{"formula": "YSb4Te7", "sg": "P-3m1", "case": "point defect V_Te^0 (site 1 of 4), 36-atom cell, chemical potentials of the pure elements", "xc": "MACE-MPA-0 (machine-learned potential)", "remark": "doubtful: it includes the strain energy of another functional's geometry", "energy of formation [eV]": 1.25}
{"formula": "RuIr5", "sg": "Cmmm", "case": "point defect V_Ir^0 (site 1 of 3), 36-atom supercell", "xc": "r2SCAN+SOC", "electronic density of states near the Fermi level (within about 0.4 eV) [states/eV per atom]": 0.918}
{"formula": "YScRu3Ni", "sg": "R3m", "xc": "MACE-MPA-0 (machine-learned potential)", "excess enthalpy over a mechanical mixture of R-3m Sc2Ru3Ni and R-3m Y2Ru3Ni [meV atom⁻¹]": 8.614}
{"formula": "CaPb2O2Cl2", "sg": "C2/m", "xc": "r2SCAN+rVV10", "unit-cell parameter a [Å]": 12.80, "b-axis lattice constant [Å]": 3.812, "c-axis length [Å]": 7.831, "volumetric mass density [g cm⁻³]": 5.943, "mean NN distance [Å]": 2.401, "β (conventional cell) [degrees]": 125.4}
{"formula": "RbHg", "sg": "P-1", "xc": "GGA-PBEsol", "ΔEf [eV atom⁻¹]": -0.21}
{"formula": "KCaSbI6", "sg": "P312", "case": "(11-20) surface, 7.8 Å film", "xc": "GGA-PBEsol", "ionization potential (IP) [eV]": 6.14}
{"formula": "Ir2Rh", "sg": "P-3m1", "xc": "HISS", "electronic density of states near the Fermi level (within about 0.2 eV) [states/eV per atom]": 0.670, "average vF [10⁵ m/s]": 8.322}
{"formula": "La2Cu4GeSb3", "sg": "P-4m2", "xc": "vdW-DF3-opt2", "electronic density of states near the Fermi level (within about 0.4 eV) [states/eV per atom]": 0.225}
{"formula": "Ti4SiN3", "sg": "P6_3/mmc", "xc": "DFT-LDA", "electronic density of states near the Fermi level (within about 0.4 eV) [states/eV per atom]": 0.475}
{"formula": "KAu3Sn3", "sg": "Pmmn", "case": "(010) slab, 11.5 Å thick film", "xc": "optB86b-vdW", "remark": "doubtful: it includes the strain energy of another functional's geometry", "E_surf [J m-2]": 0.69}
{"formula": "BaSrAl4S4Se4", "sg": "C222", "xc": "PET-OMAD-S+D3(BJ) (machine-learned potential)", "ΔEf [eV atom⁻¹]": -1.40}
{"formula": "BiNbO4", "sg": "I4_1/a", "xc": "vdW-DF3-opt2", "calculated electronic band gap [eV]": 2.98, "lab value": "BiNbO4 (phase not stated): band gap = 2.6 eV"}